At the r2SCAN on HSE06 geometries level, Ag on the In site (Ag_In) in cubic In2O3 (charge +1, spin 1/2, on the In site with 6 O at a mean 2.18 Å, about Ci symmetry, nucleus: In with 6 O at 2.13 to 2.28 Å, 3.37 Å from the atom with the most spin, mean of 2 alike) shows an indium-115 quadrupole coupling constant eQV_zz/h of 165 MHz and a Voronoi spin population of the atom of -0.002 electrons.